Within HSE06-D3(BJ)//r²SCAN+rVV10, the reaction Zn* + F* + HCl(g) → ZnCl* + HF(g) at a top Zn atom (originally bonded to 4 F and 1 O) on fluorinated hexagonal wurtzite (P6_3mc) ZnO(101̄0) with 11.9 F/nm² (periodic surface cell, 1.34 nm² in area) (remark: not checked against measurements; the surface is metastable, as it has a lower form) is found to have a reaction energy of ligand uptake of -0.70 eV.
Within ωB97M-V//r²SCAN+rVV10, acetic acid adsorbed on H/Si(100)-(2×1) at one H per dimer atom (1.18 nm² of surface per supercell) (remark: not checked against measurements) is found to have a molecular adsorption energy (negative if bound) of -0.43 eV.
the 180° domain wall on the (110) plane in tetragonal BaTiO₃ (out-of-plane-polarized, biaxial in-plane strain ε_∥ = -0.5%) was studied in DFT-r2SCAN (remark: not checked against measurements; the domains themselves are metastable), where its domain wall formation energy per unit area equals 18.4 mJ/m².
An In atom (neighbours O at 2.09, 2.13, 2.14, 2.18, 2.25 and 2.50 Å; nearest metal Ga at 3.04 Å; 3.87 Å from the defect) at an O vacancy (charge +1; the missing O was bonded to 1 In and 2 Ga; nearest metals Ga at 1.8 Å, Ga at 2.1 Å, In at 2.3 Å, In at 3.1 Å and In at 3.5 Å) in amorphous In-Ga oxide (In:Ga = 2:1) was studied in LAK on r²SCAN geometries (remark: not checked against measurements; a learned potential made the glass; it may ionize in a larger cell; the isotropic part lacks core polarization; this form is never the stable one in HSE06), where its ¹¹⁵In isotropic hyperfine coupling constant equals 33.3 MHz, its principal ¹¹⁵In hyperfine coupling constant of least magnitude equals 33.0 MHz, its principal value of A(¹¹⁵In) with the second-largest magnitude equals 33.3 MHz and its ¹¹⁵In HFCC (largest-magnitude principal component) equals 33.5 MHz.